DFT results

- CdNa₂SnTe₄ [No. 121]: PBEsol atomic volume 30 Å³ per atom
- GeN₈Si₅ [No. 6], bismuth on the silicon site (BiSi) (site 5 of 5), 1 in 15: HSE06 calculated largest E_g near the Fermi energy 1.871 eV, calculated HOMO-LUMO gap 1.250 eV, net spin magnetisation per cell 1 Bohr magnetons, largest on-site spin moment 0.188 Bohr magnetons
- InGaAlP3 [Cm], (010) surface, 4.0 Å film: WC calculated VBM–CBM gap 2.0 eV
- HfO₆Sr₂Ti [No. 87], phosphorus on the oxygen site (PO) (4-fold site), 1 in 24: optB88-vdW+U net spin magnetisation per cell 1.001 Bohr magnetons, largest on-site spin moment 0.319 Bohr magnetons
- GeSi [No. 6], neutral vacant germanium site (VGe) (site 1 of 8), 32-atom cell, Si-rich: PBE (remark: doubtful) ΔE_f 2.6 eV
- Na4IrO4 [I4/m], (001) surface, 4.8 Å film: PBE (remark: doubtful) largest on-site spin moment 1.655 Bohr magnetons
- BiLa, thin film exposing the (001) face, about 10 Å thick: PBE work function φ 3.6 eV
- K4Sb2O5 [Amm2]: PBE a 6.451 Å, unit-cell parameter b 3.992 Å, c-axis length 18.70 Å, crystal density 3.310 g cm⁻³, average nearest-neighbor distance ⟨d_NN⟩ 2.251 Å, average bond length from Sb to its 2 closest atoms 1.945 Å